DFT results

When trigonal Hf<sub>2</sub>ZrC<sub>2</sub>Si [P3m1] (-3.6% (0001) biaxial strain) is calculated with DFT (PBEsol), the density of states within about 0.2 eV of the Fermi level is 0.257 states/eV per atom, the energy relative to the unstrained cell is 45.29 meV/atom and the mean in-plane stress, positive in tension is -14.29 GPa.

We ran DFT (PBE) on wurtzite GaAs [P63mc] (+1.2% uniaxial strain along [11-20]) and found that its lowest optical phonon at the zone centre (negative if imaginary) is 54.64 cm⁻¹.

When hexagonal Sc<sub>7</sub>Mg [P-6m2] (+2.4% (0001) biaxial strain) is calculated with PET-OMat-S (machine-learned potential), the volume is 25.3 Å³ per atom.

When tetragonal Cu<sub>4</sub>Ni<sub>3</sub> [I4/mmm] is calculated with DFT (r2SCAN), the magnetic moment is 0.16 μB per atom.